Within PBEsol + Boltzmann transport with a constant mean free path, ψ-Au₃In₂ (r²SCAN geometry) (remark: the same calculation in r2SCAN missed its lab check; the lattice has imaginary phonons at 295 K in one or more functionals) is found to have an apparent Hall density at T = 295 K based on the magnitude of the average RH of 9.74 ×10²² cm⁻³ and a ratio of Hall mobility to mean free path (in nm) at 295 K of 0.515 cm² V⁻¹ s⁻¹.

Within HSE06 + Boltzmann transport with a constant mean free path, Zr5Te4 (I4/m) (r2SCAN structure) (remark: the same calculation in r2SCAN missed its lab check) is found to have an apparent Hall density at T = 295 K based on the magnitude of the average RH of 4.75 ×10²² cm⁻³ and a ratio of Hall mobility to mean free path (in nm) at 295 K of 0.525 cm² V⁻¹ s⁻¹.

Y₃Au₂ (P4/mbm, #127) (r²SCAN geometry) was studied in r2SCAN+SOC + Boltzmann transport with a constant mean free path (remark: the same calculation in r2SCAN missed its lab check), where its apparent Hall density at T = 295 K based on the magnitude of the average RH equals 0.729 ×10²² cm⁻³ and its ratio of Hall mobility to mean free path (in nm) at 295 K equals 2.34 cm² V⁻¹ s⁻¹.

Within r2SCAN+SOC + Boltzmann transport with a constant mean free path, Au₃Cd (Pm3̄m, #221) (r²SCAN geometry) (remark: the same calculation in r2SCAN missed its lab check) is found to have an apparent Hall density at T = 295 K based on the magnitude of the average RH of 11.1 ×10²² cm⁻³ and a ratio of Hall mobility to mean free path (in nm) at 295 K of 0.623 cm² V⁻¹ s⁻¹.

BaIn₂ (Imma, #74) (relaxed using the r2SCAN functional, a the shortest axis and c the longest) was studied in r2SCAN + Boltzmann transport with a constant mean free path (remark: this method missed its lab check; the bands' parts of the mean Hall coefficient nearly cancel, so unequal scattering could change even its sign), where its apparent Hall density at T = 295 K based on the magnitude of the average RH equals 0.653 ×10²² cm⁻³ and its ratio of Hall mobility to mean free path (in nm) at 295 K equals 1.55 cm² V⁻¹ s⁻¹.

hcp strontium (P6₃/mmc, #194) (r²SCAN geometry) was studied in r2SCAN + Boltzmann transport with a constant mean free path (remark: this method missed its lab check), where its apparent Hall density at T = 295 K based on the magnitude of the average RH equals 0.560 ×10²² cm⁻³ and its ratio of Hall mobility to mean free path (in nm) at 295 K equals 4.00 cm² V⁻¹ s⁻¹.

Within r2SCAN + Boltzmann transport with a constant mean free path, lanthanum nickel borocarbide (LaNi₂B₂C) (I4/mmm, #139) (r²SCAN geometry) (remark: this method missed its lab check) is found to have an apparent Hall density at T = 295 K based on the magnitude of the average RH of 8.38 ×10²² cm⁻³ and a ratio of Hall mobility to mean free path (in nm) at 295 K of 0.602 cm² V⁻¹ s⁻¹.

Within LAK + Boltzmann transport with a constant mean free path, pyrite-type copper disulfide (r²SCAN geometry) (remark: the same calculation in r2SCAN missed its lab check) is found to have an apparent Hall density at T = 295 K based on the magnitude of the average RH of 3.19 ×10²² cm⁻³ and a ratio of Hall mobility to mean free path (in nm) at 295 K of 1.51 cm² V⁻¹ s⁻¹.

palladium hydride (PdH) (Fm3̄m, #225) (r²SCAN geometry) was studied in r2SCAN + Boltzmann transport with a constant mean free path (remark: this method missed its lab check; the lattice has imaginary phonons at 295 K in one or more functionals), where its apparent Hall density at T = 295 K based on the magnitude of the average RH equals 24.7 ×10²² cm⁻³ and its ratio of Hall mobility to mean free path (in nm) at 295 K equals 0.282 cm² V⁻¹ s⁻¹.

Within LAK + Boltzmann transport with a constant mean free path, Mg₃Ir (P6₃cm, #185) (r²SCAN geometry) (remark: the same calculation in r2SCAN missed its lab check; the mean Hall coefficient's sign depends on the scattering that is assumed) is found to have an apparent Hall density at T = 295 K based on the magnitude of the average RH of 26.3 ×10²² cm⁻³ and a ratio of Hall mobility to mean free path (in nm) at 295 K of 0.139 cm² V⁻¹ s⁻¹.

CaBe2Ge2 (P4/nmm) (r2SCAN structure) was studied in r2SCAN + Boltzmann transport with a constant mean free path (remark: this method missed its lab check; so anisotropic that a polycrystal's value can lie far from the mean), where its apparent Hall density at T = 295 K based on the magnitude of the average RH equals 1.32 ×10²² cm⁻³ and its ratio of Hall mobility to mean free path (in nm) at 295 K equals 2.23 cm² V⁻¹ s⁻¹.

LuAuIn (P6̄2m, #189) (r²SCAN geometry) was studied in r2SCAN + Boltzmann transport with a constant mean free path (remark: this method missed its lab check; so anisotropic that a polycrystal's value can lie far from the mean), where its apparent Hall density at T = 295 K based on the magnitude of the average RH equals 0.331 ×10²² cm⁻³ and its ratio of Hall mobility to mean free path (in nm) at 295 K equals 7.86 cm² V⁻¹ s⁻¹.

Within r2SCAN + Boltzmann transport with a constant mean free path, molybdenum diphosphide (MoP₂) (Cmc2₁, #36) (geometry optimized at the r²SCAN level, axis convention a < c < b) (remark: this method missed its lab check; so anisotropic that a polycrystal's value can lie far from the mean) is found to have an apparent Hall density at T = 295 K based on the magnitude of the average RH of 0.692 ×10²² cm⁻³ and a ratio of Hall mobility to mean free path (in nm) at 295 K of 1.87 cm² V⁻¹ s⁻¹.

Within HSE06 + Boltzmann transport with a constant mean free path, Li₃In₂ (R3̄m, #166) (r²SCAN geometry) (remark: the same calculation in r2SCAN missed its lab check) is found to have an apparent Hall density at T = 295 K based on the magnitude of the average RH of 1.73 ×10²² cm⁻³ and a ratio of Hall mobility to mean free path (in nm) at 295 K of 2.10 cm² V⁻¹ s⁻¹.

LaB₂C₂ (P4/mbm, #127) (r²SCAN geometry) was studied in r2SCAN + Boltzmann transport with a constant mean free path (remark: this method missed its lab check), where its apparent Hall density at T = 295 K based on the magnitude of the average RH equals 2.03 ×10²² cm⁻³ and its ratio of Hall mobility to mean free path (in nm) at 295 K equals 1.79 cm² V⁻¹ s⁻¹.

Within r2SCAN + Boltzmann transport with a constant mean free path, LaAu2 (P6/mmm) (r2SCAN structure) (remark: this method missed its lab check; the lattice has imaginary phonons at 295 K in one or more functionals; the bands' parts of the mean Hall coefficient nearly cancel, so unequal scattering could change even its sign) is found to have an apparent Hall density at T = 295 K based on the magnitude of the average RH of 7.13 ×10²² cm⁻³ and a ratio of Hall mobility to mean free path (in nm) at 295 K of 0.713 cm² V⁻¹ s⁻¹.